Calculations on BiCuF6 (P-31c) with r²SCAN yield a formation energy per atom of -2.1 eV per atom. Calculations on Ni8Mn2MgSc (P-4m2, No. 115) with r²SCAN yield a formation energy per atom of -0.3 eV per atom. With GGA-PBE, we obtain for Zn5NiLa2 (P21/m, No. 11) a formation energy per atom of -0.4 eV per atom. With r²SCAN+U+rVV10, we obtain for MnLiCs2Cl6 (C2/m, No. 12) a formation energy per atom of -1.9 eV per atom. Calculations on Cs2(OH)2·H2O (Imm2, No. 44) with r²SCAN+rVV10 yield a formation energy per atom of -1.4 eV per atom.